First-principles data

amorphous Ga-Zn-O with Ga:Zn = 1:5, H atom (neighbours Zn at 1.63 Å (which has 3 O), Zn at 1.68 Å (3 O); nearest O at 2.56 and 2.61 Å) at an O vacancy holding two H (charge 0; as two H on metals; the missing O was bonded to 1 Ga and 3 Zn; nearest metals Ga at 1.6 Å, Zn at 2.1 Å, Zn at 2.2 Å, Zn at 3.0 Å and Zn at 3.5 Å)
functional: HSE06 on r²SCAN geometries
remark: such values missed their lab check, which had only other elements; a learned potential made the glass; includes a lasting rearrangement of the glass
²H quadrupole coupling constant C_Q: 0.053 MHz
electric field gradient asymmetry parameter: 0.76

amorphous In-Ga oxide (In:Ga = 1:5), H atom (of a hydroxyl; nearest O at 0.971 and 2.04 Å; its O has Ga at 1.87 Å (which has 5 O), Ga at 2.14 Å (5 O)) at interstitial H (charge -1; as a hydroxyl; nearest metals Ga at 2.3 Å, Ga at 2.8 Å, Ga at 2.8 Å, Ga at 2.8 Å and Ga at 3.2 Å)
functional: HSE06 on r²SCAN geometries
remark: such values missed their lab check, which had only other elements; a learned potential made the glass; the structure isn't a minimum in HSE06; metals trap two of the electrons, and in HSE06 such forms are almost never as stable as charge +1
²H quadrupole coupling constant C_Q: 0.285 MHz
electric field gradient asymmetry parameter: 0.07

amorphous In-Zn-O with In:Zn = 1:5, H atom (of a hydroxyl; nearest O at 1.001 and 1.69 Å; its O has Zn at 2.03 Å (which has 4 O), Zn at 2.04 Å (4 O), In at 2.42 Å (6 O)) at interstitial H (charge -1; as a hydroxyl; nearest metals Zn at 2.4 Å, Zn at 2.4 Å, In at 2.6 Å, Zn at 2.7 Å and In at 2.9 Å)
functional: r2SCAN
remark: such values missed their lab check, which had only other elements; a learned potential made the glass; it may ionize in a larger cell; metals trap two of the electrons, and in HSE06 such forms are almost never as stable as charge +1
²H quadrupole coupling constant C_Q: 0.190 MHz
electric field gradient asymmetry parameter: 0.03

a-InGaZnO (In:Ga:Zn = 1:3:6), H atom (neighbours Ga at 1.61 Å (which has 3 O), Zn at 1.76 Å (3 O); nearest O at 2.76 and 2.80 Å) at an O vacancy holding two H (charge 0; as two H on metals; the missing O was bonded to 1 Ga and 3 Zn; nearest metals Ga at 1.6 Å, Zn at 2.1 Å, Zn at 2.2 Å, Zn at 2.7 Å and Zn at 3.4 Å)
functional: r2SCAN
remark: such values missed their lab check, which had only other elements; a learned potential made the glass
²H quadrupole coupling constant C_Q: 0.076 MHz
electric field gradient asymmetry parameter: 0.30

amorphous Ga-Zn-O with Ga:Zn = 1:1, H atom (of a hydroxyl; nearest O at 0.976 and 2.14 Å; its O has Zn at 1.92 Å (which has 4 O), Zn at 2.11 Å (4 O), Zn at 2.21 Å (4 O)) at interstitial H (charge +1; as a hydroxyl; nearest metals Zn at 2.4 Å, Zn at 2.4 Å, Zn at 2.4 Å, Zn at 2.7 Å and Ga at 2.7 Å)
functional: r2SCAN
remark: such values missed their lab check, which had only other elements; a learned potential made the glass
²H quadrupole coupling constant C_Q: 0.267 MHz
electric field gradient asymmetry parameter: 0.06

a-InGaZnO (In:Ga:Zn = 1:4:1), H atom (neighbours In at 1.85 Å (which has 5 O), Ga at 1.86 Å (4 O); nearest O at 2.35 and 2.60 Å) at interstitial H (charge -1; as H on metal; nearest metals In at 1.9 Å, Ga at 1.9 Å, Zn at 2.6 Å, Ga at 2.8 Å and Zn at 3.1 Å)
functional: LAK on r²SCAN geometries
remark: such values missed their lab check, which had only other elements; a learned potential made the glass; usually not the lowest form at this charge; includes a lasting rearrangement of the glass
²H quadrupole coupling constant C_Q: 0.062 MHz
electric field gradient asymmetry parameter: 0.13

amorphous Ga-Zn-O with Ga:Zn = 5:1, H atom (of a hydroxyl; nearest O at 0.989 and 1.75 Å; its O has Ga at 1.88 Å (which has 5 O), Ga at 2.07 Å (5 O)) at interstitial H (charge -1; as a hydroxyl; nearest metals Ga at 2.3 Å, Ga at 2.6 Å, Ga at 2.7 Å, Zn at 3.0 Å and Ga at 3.2 Å)
functional: r2SCAN
remark: such values missed their lab check, which had only other elements; a learned potential made the glass; metals trap two of the electrons; includes a lasting rearrangement of the glass
²H quadrupole coupling constant C_Q: 0.226 MHz
electric field gradient asymmetry parameter: 0.03

amorphous In-Zn-O with In:Zn = 2:1, H atom (neighbours In at 1.74 Å (which has 3 O), In at 2.30 Å (4 O); nearest O at 2.74 and 2.82 Å) at an O vacancy holding one H (charge -1; as H on metal; the missing O was bonded to 3 In; nearest metals In at 1.8 Å, In at 2.1 Å, In at 2.7 Å, In at 3.5 Å and In at 3.6 Å)
functional: LAK on r²SCAN geometries
remark: such values missed their lab check, which had only other elements; a learned potential made the glass; it may ionize in a larger cell; metals trap two of the electrons, and in HSE06 such forms are almost never as stable as charge +1
²H quadrupole coupling constant C_Q: 0.070 MHz
electric field gradient asymmetry parameter: 0.09